First-principles data

Compound; Space group; Case; Method; Remark; Result
0.25 ML O(fcc)/Ir(111)-(2×2); -; "surface Ir atom (bonded to 9 Ir, and to C of the adsorbate; 1.1 Å below the adsorbate-free surface's top heavy atom) beside reacted CH2 (split into CH (on Ir and O) and H (on Ir)), adsorbed at a surface density of 0.98 × 10¹⁴ per cm²"; r2SCAN ΔSCF on r2SCAN+rVV10 geometries; other products may be lower; "Ir 4f7/2 binding energy (referenced to the Fermi level, calibrated to one measured line) 60.77 eV; Ir 4f7/2 BE shift from the substrate signal -0.04 eV; initial-state Ir 4f7/2 chemical shift referenced to the substrate signal -0.28 eV; final-state component of the Ir 4f7/2 CLS (referenced to the substrate line) 0.24 eV"
aqueous conversion of [Sc(C2H5NO2)(OH)(H2O)4]²⁺ (pentagonal bipyramidal, singlet, ligand bound by 2 carboxyl O, protonated at amine N) to [Sc(C2H5NO2)(OH)(H2O)5]²⁺ (capped octahedral, singlet, ligand bound by 1 carboxyl O, protonated at amine N); -; "balanced by liquid water; ligand, in any protonation state: glycinate"; r2SCAN-D4/SMD//B3LYP-D4 with no outer waters; not checked against measurements; standard Gibbs energy change (ΔG°, 25 °C) 7.6 kJ mol⁻¹
gaseous GeH3(SiH3); -; name: (silyl)germane; binary-encounter-Bethe (BEB) theory on Hartree-Fock orbitals with an ωB97M-V threshold; not checked against measurements; "maximum total EI cross section 9.10 Å²; electron energy at the ionization cross section maximum 58 eV"
HfZrO4; Pc; Mg on Hf's site next to N on O's site, an ordered alloy, in its lowest form at each charge; r²SCAN; not checked against measurements; "Ω_rel for q = +3 with EF at the valence-band maximum 7.1 Å3; relaxation volume ΔV_rel of the +3 charge state, Fermi energy at the conduction band edge 13.3 Å3; ∂E^f/∂ε_biax, (001) plane, tensile ε > 0, q = +3, EF = VBM -102 meV/%; dE^f/dε under [100] uniaxial tension, charge state +3, EF = EV -58 meV/%"
gas-phase reaction of RhCl(CO) with CH4 giving the oxidative-addition product RhH(CH3)Cl(CO); -; -; transition-state theory with Eckart tunneling on CCSD(T)//ωB97X-D3(BJ); "the same calculation in ωB97M-V missed its lab check on rates; needs a change of spin, so may be far slower; may be far slower at low pressure; its basis overbinds saddles with such heavy atoms, so the barrier is probably too low"; "log10(k∞/cm³ molecule⁻¹ s⁻¹) at 100 °C on the singlet surface -10.5; log10(k∞/cm³ molecule⁻¹ s⁻¹) at 200 °C on the singlet surface -10.8; log10(k∞/cm³ molecule⁻¹ s⁻¹) at 300 °C on the singlet surface -11.0; log10(k∞/cm³ molecule⁻¹ s⁻¹) at 400 °C on the singlet surface -11.1"
a-InGaZnO4 (low density, 5.24 g/cc); -; Zn atom (bonded to 4 O at 1.87 to 2.24 Å), undefected host, quenched structure no. 1; r²SCAN; "such values missed their lab check; a learned potential made the glass"; "⁶⁷Zn quadrupolar coupling constant C_Q 29.8 MHz; electric-field-gradient (EFG) asymmetry η 0.83"
gas-phase DEA reaction CFClBrI + e⁻ → CFClI + Br⁻; -; -; r2SCAN-D4//ωB97X-D3(BJ); not checked against measurements; thermodynamic energy threshold E_thr at 0 K -0.98 eV
monoclinic HfO2; P21/c; N on O's site, in its lowest form at each charge; r²SCAN; not checked against measurements; "Ω_rel for q = -1 with EF at the valence-band maximum 3.2 Å3; relaxation volume ΔV_rel of the -1 charge state, Fermi energy at the conduction band edge 2.4 Å3; ∂E^f/∂ε_biax, (001) plane, tensile ε > 0, q = -1, EF = VBM -55 meV/%; dE^f/dε under [100] uniaxial tension, charge state -1, EF = EV -59 meV/%"
reaction in which aqueous F⁻ cleaves the Si-Cl bond of SiCl(OH)2-Cl; -; associative attack at 1 molar etchant, with 3 more water molecules included explicitly; LC-ωPBE-D3(BJ)/SMD//B3LYP-D4; "this method missed its lab check; the change with temperature is unreliable"; lg(k/s⁻¹) per bond from Eyring theory at 80 °C and c(etchant) = 1 mol/L 5.4
a-SiN:H with 20 at.% H (Si44N62H26 model); -; one Xe atom, lowest-energy site in one cell, centered 2.17 Å from the nearest atom of the pristine glass, shortest contact Xe–H 2.53 Å; r2SCAN+rVV10; "not checked against measurements; the glass is a bond-switching model"; "binding energy of the dissolved species in the host (free gas as zero, negative if bound) 0.96 eV; solution-energy zero-point correction ΔE_ZPE 0.02 eV"
amorphous SiO2 with 4.1 OH per nm²; -; benzaldehyde adsorbed, 1.45 nm² cell; optB88-vdW//r2SCAN+rVV10; "not checked against measurements; one patch of a glass that a learned potential made; the slab has a lower form"; molecular adsorption energy (negative if bound) -1.52 eV
dissociation of adsorbed CH3N(C)CH2CH2NCH2 into adsorbed CH3N(C)CH2CH2NCH and H on the Al/Ni-terminated NiAl(110) surface; -; -; r2SCAN+rVV10//rev-vdW-DF2; the same calculation in rev-vdW-DF2 missed its lab check; forward activation barrier from the adsorbed reactant 0.47 eV
gas-phase reaction Mo(CO)5 + SiH3OH → MoH(OSiH3)(CO)5; -; "second reactant: a molecular model of a lone silanol, in its smallest model; surface modeled: silica"; transition-state theory with Eckart tunneling on r2SCAN-D4//ωB97X-D3(BJ); not checked against measurements; "log10(k∞/cm³ molecule⁻¹ s⁻¹) at 100 °C -24.7; log10(k∞/cm³ molecule⁻¹ s⁻¹) at 200 °C -22.6; log10(k∞/cm³ molecule⁻¹ s⁻¹) at 300 °C -21.1; log10(k∞/cm³ molecule⁻¹ s⁻¹) at 400 °C -20.0"
boron-doped wurtzite GaN (16.7% of cation sites); -; (0001) film, equibiaxial strain 0%, one SQS realization, cell contents Ga40B8N48; r2SCAN+rVV10; -; "cell volume normalized per cation site 20.57 Å3; c/a ratio 1.641; average internal parameter u 0.3784; mean of the two in-plane normal stresses (positive in tension) 0.0 GPa"
amorphous In-Ga oxide (In:Ga = 1:2); -; Ga atom (bonded to 4 O at 1.83 to 1.89 Å) (the lower in coupling of 2 such), defect-free, quenched sample 1; HSE06 on r2SCAN geometries; "such values missed their lab check; a learned potential made the glass"; ⁷¹Ga C_Q 16.3 MHz
gaseous Ta(CF3)Cl4; -; name: tetrachloro(trifluoromethyl)tantalum; ωB97M-V//ωB97X-D3(BJ); -; "Cl 3p weight in the hole orbital created by vertical ionization 37 %; F 2p weight in the hole orbital created by vertical ionization 24 %; C 2p weight in the hole orbital created by vertical ionization 16 %; Ta 5d weight in the hole orbital created by vertical ionization 11 %; C 2s weight in the hole orbital created by vertical ionization 8 %; r_rms (ionized orbital, vertical ionization) 2.1 Å"
reaction of Si(OH)3-OH with the H2PO4⁻ ion in water that breaks the Si-O bond; -; 3 extra explicit H2O, [etchant] = 1 M, associative alternative to the lowest pathway found; PBE0-D3(BJ)/SMD//B3LYP-D4; this method missed its lab check; Gibbs free energy of activation ΔG‡ at 25 °C for the greatest climb from the reactants or any previously reached minimum 54.2 kJ mol⁻¹
ZnEt2 adsorbed on bare Pd(111); -; coverage 0.95 per nm², reacted: split into ZnC2H5 (on Pd) and C2H5 (on Pd), 1 Zn-C bond opened; r2SCAN+rVV10; this method missed its lab check; E_ads for reactive adsorption from the gas phase (negative if exothermic) -2.80 eV
gas-phase reaction e + TiClBr2 → TiClBr + Br⁺ + 2e; -; -; ωB97M-V//ωB97X-D3(BJ); not checked against measurements; thermodynamic energy threshold E_thr at 0 K 15.30 eV
the reaction O2* → 2 O* on Cu(111); -; -; RPBE//rev-vdW-DF2; -; "forward activation barrier from the adsorbed reactant 0.13 eV; energy of the activated complex relative to the reactant in the gas phase -0.05 eV"
a free-standing (101) film of 6 cation layers cut from rutile (P42/mnm) TiO2; -; at -2% biaxial strain, bare; one-shot HSE06 on r2SCAN+rVV10 orbitals and geometries; "not checked against measurements; one-shot gaps come out too wide in this compound; the k-mesh can miss a band edge"; average bulk-based EA of the two surfaces 3.87 eV
the gas-phase reaction RuCpI(CO)2 → RuI(CO)2 + Cp; -; -; ωB97M-V//PBE0-D3(BJ); not checked against measurements; "bond dissociation enthalpy (BDE) at 298 K 373.3 kJ mol⁻¹; ΔG_rxn at 298 K and 1 bar 307 kJ mol⁻¹; ΔG_rxn at 500 K and 1 bar 262 kJ mol⁻¹; ΔG_rxn at 700 K and 1 bar 218 kJ mol⁻¹"
the reaction CH3CHCH2* → CH3CHCH* + H* on N/Ti-terminated TiN(100); -; -; harmonic transition-state theory on optB88-vdW//rev-vdW-DF2; the same calculation in rev-vdW-DF2 missed its lab check on barriers; "log10(kf/s⁻¹) at 200 °C -2.1; log10(kf/s⁻¹) at 300 °C 0.5; log10(kf/s⁻¹) at 400 °C 2.3; log10 of the reverse rate coefficient in s⁻¹ per surface site at 300 °C, for unit coverages of the reacting species 7.8; log10 of the reaction probability per gas-surface collision at 300 °C -10.9"
dissociation of protonated C4H13N3 in water (C4H14N3⁺ ⇌ C4H13N3 + H⁺); -; ligand, in any protonation state: diethylenetriamine; ωB97M-V/SMD//B3LYP-D4 with no outer waters and a literature proton hydration energy; "this method missed its lab check; the method's mean absolute error on like measurements is 3.0 log units"; "pKa value at 25 °C 9.9; ΔG°_rxn(25 °C) 56.3 kJ mol⁻¹"